Calculated properties

We ran r2SCAN on monoclinic Cu1 La2 Rh2 in C2/c and found that its electric field gradient Vzz at La is 10.1 ×10²¹ V/m², its asymmetry parameter of the electric field gradient at La is 0.69, its magnitude of the La quadrupole coupling constant is 50.3 MHz, its position of the highest-frequency peak in the lanthanum NQR spectrum is 10.2 MHz, its electric field gradient Vzz at Rh is 14.2 ×10²¹ V/m² and its asymmetry parameter of the electric field gradient at Rh is 0.92.
When tetragonal Ba1 Hg2 Na6 in P4/mmm is calculated with r2SCAN, the electric field gradient Vzz at Ba is 3.19 ×10²¹ V/m², the asymmetry parameter of the electric field gradient at Ba is 0.00, the magnitude of the Ba quadrupole coupling constant is 18.2 MHz and the position of the highest-frequency peak in the barium NQR spectrum is 9.11 MHz.
We ran r2SCAN on Rh2VGe in I4/mmm and found that its electric field gradient Vzz at Rh is 2.53 ×10²¹ V/m², its asymmetry parameter of the electric field gradient at Rh is 0.09, its electric field gradient Vzz at V is -4.12 ×10²¹ V/m², its asymmetry parameter of the electric field gradient at V is 0.12, its magnitude of the V quadrupole coupling constant is 5.18 MHz and its position of the highest-frequency peak in the vanadium NQR spectrum is 1.11 MHz.
We ran r2SCAN on trigonal Co1 Sn4 in P3₁21 and found that its electric field gradient Vzz at Co is -1.17 ×10²¹ V/m², its asymmetry parameter of the electric field gradient at Co is 0.82, its magnitude of the Co quadrupole coupling constant is 11.9 MHz and its position of the highest-frequency peak in the cobalt NQR spectrum is 2.36 MHz.
When triclinic N1 Pd1 Ti6 in P1̄ is calculated with r2SCAN, the electric field gradient Vzz at N is -1.04 ×10²¹ V/m², the asymmetry parameter of the electric field gradient at N is 0.64, the magnitude of the N quadrupole coupling constant is 0.513 MHz and the position of the highest-frequency peak in the nitrogen NQR spectrum is 0.467 MHz.
When BaAu2As4 in Fddd is calculated with r2SCAN+rVV10, the electric field gradient Vzz at Ba is -3.95 ×10²¹ V/m², the asymmetry parameter of the electric field gradient at Ba is 0.35, the magnitude of the Ba quadrupole coupling constant is 22.5 MHz, the position of the highest-frequency peak in the barium NQR spectrum is 11.5 MHz, the electric field gradient Vzz at As is -16.7 ×10²¹ V/m² and the asymmetry parameter of the electric field gradient at As is 0.55.
We ran r2SCAN on LaTaN3 in P21/c and found that its electric field gradient Vzz at La is -18.6 ×10²¹ V/m², its asymmetry parameter of the electric field gradient at La is 0.13, its magnitude of the La quadrupole coupling constant is 92.8 MHz, its position of the highest-frequency peak in the lanthanum NQR spectrum is 19.8 MHz, its electric field gradient Vzz at Ta is 30.1 ×10²¹ V/m² and its asymmetry parameter of the electric field gradient at Ta is 0.05.
When cubic Ga6 Mg22 Sr1 in Fm3̄m is calculated with r2SCAN, the electric field gradient Vzz at Sr is 0.00 ×10²¹ V/m², the electric field gradient Vzz at Ga is -2.73 ×10²¹ V/m², the asymmetry parameter of the electric field gradient at Ga is 0.00, the magnitude of the Ga quadrupole coupling constant is 11.3 MHz and the position of the highest-frequency peak in the gallium NQR spectrum is 5.64 MHz.
We ran r2SCAN+rVV10 on SrUHfS6 in P-31c and found that its electric field gradient Vzz at Sr is -0.086 ×10²¹ V/m², its asymmetry parameter of the electric field gradient at Sr is 0.00, its magnitude of the Sr quadrupole coupling constant is 0.634 MHz, its position of the highest-frequency peak in the strontium NQR spectrum is 0.106 MHz, its electric field gradient Vzz at U is -4.84 ×10²¹ V/m² and its asymmetry parameter of the electric field gradient at U is 0.00.
We ran r2SCAN on Sc6GaS4 in Cmcm and found that its electric field gradient Vzz at Ga is -2.88 ×10²¹ V/m², its asymmetry parameter of the electric field gradient at Ga is 0.94, its magnitude of the Ga quadrupole coupling constant is 11.9 MHz and its position of the highest-frequency peak in the gallium NQR spectrum is 6.77 MHz.
When orthorhombic La3 Rh1 Sb1 in Pnma is calculated with r2SCAN+rVV10, the electric field gradient Vzz at Rh is 20.6 ×10²¹ V/m², the asymmetry parameter of the electric field gradient at Rh is 0.09, the electric field gradient Vzz at Sb is -2.49 ×10²¹ V/m², the asymmetry parameter of the electric field gradient at Sb is 0.43, the magnitude of the Sb quadrupole coupling constant is 32.8 MHz and the position of the highest-frequency peak in the antimony NQR spectrum is 9.51 MHz.
We ran r2SCAN+rVV10 on orthorhombic Ba2 Be1 Np1 S5 in Cmc2₁ and found that its electric field gradient Vzz at Be is -0.43 ×10²¹ V/m², its asymmetry parameter of the electric field gradient at Be is 0.18, its magnitude of the Be quadrupole coupling constant is 0.552 MHz and its position of the highest-frequency peak in the beryllium NQR spectrum is 0.278 MHz.